Simulation summary

Crystal, Symmetry, System, Method, Remark, me* [m_e]
monoclinic CdZn5S4Te2, Cm, -, PBE+D3(BJ), -, 0.13
trigonal GaAlAsSb, P3m1, -, DFT (LDA), -, 0.13
monoclinic W2CrMoO12, Cm, -, LDA+U, doubtful, 2.41
SnSi2GeO8, P-1, -, DFT (LDA), -, 0.32
monoclinic InGa3Al2P2As4, Pm, -, DFT-PBEsol, -, 0.07
InAlO3, Cm, -, LAK, -, 0.30
monoclinic La2TaSbO8, Cm, -, DFT-r2SCAN, -, 1.45
2H-WSSe, -, -, rev-vdW-DF2, -, 0.50
monoclinic GaAlS3, Cc, -, DFT-r2SCAN, -, 0.38
Hf2SnSO5, -, atomically thin sheet, DFT-PBEsol, -, 0.43
Mo3S4Se2, Cm, -, DFT (LDA), doubtful, 0.58
orthorhombic Li4TeSeO8, Amm2, -, DFT-r2SCAN, -, 0.72
alpha-platinum dioxide, P-3m1, -, r²SCAN+D3(BJ), -, 0.88
trigonal Ca2AsBr, P3m1, -, DFT-PBEsol, doubtful, 0.28
tetragonal Th4O4Se3S, I4mm, -, r²SCAN+D3(BJ), -, 0.50
monoclinic ordered In0.25Ga0.75S, Pm, -, DFT-PBEsol, -, 0.33
orthorhombic Cu3TaSe2S2, Cmm2, -, DFT-PBEsol, doubtful, 1.11
orthorhombic ZrSnHf4O12, I222, -, mBJ, -, 2.80
monoclinic In6Te2Se3S, Cm, -, revPBE+D3(BJ), -, 0.09
trigonal Si6SnC5, P31m, -, GLLB-SC, -, 0.45
hexagonal boron nitride, P-6m2, "atomically thin sheet, thickness of 3 layers", rev-vdW-DF2, -, 0.52
α-germanium selenide, -, "atomically thin sheet, thickness of 2 layers", GLLB-SC, -, 0.18
monoclinic Sn2Ge6S3Se5, Pm, -, DFT-PBE, -, 0.26
monoclinic HfPtS4, P2/m, "atomically thin sheet, thickness of 2 layers", PBE+D3(BJ), "doubtful: the cells may differ in a second way, such as a distortion that only some of them made, so their differences needn't come from the stated change", 0.47